LAK on r2SCAN geometries predicts that a Zn atom (bonded to 3 O; to 4 O without the defect; 2.57 Å from the defect) at an O vacancy holding one H (charge -1; as H on metal; the missing O was bonded to 1 Ga and 2 Zn; nearest metals Ga at 1.8 Å, Zn at 2.1 Å, Zn at 2.6 Å, In at 2.9 Å and Ga at 3.1 Å) in a-InGaZnO4 at a low density of 5.53 g/cm³ (remark: such values missed their lab check; a learned potential made the glass; the structure isn't a minimum in HSE06; it may ionize in a larger cell; metals trap two of the electrons, and in HSE06 such forms are almost never as stable as charge +1; includes a lasting rearrangement of the glass) has a ⁶⁷Zn C_Q of 50.2 MHz.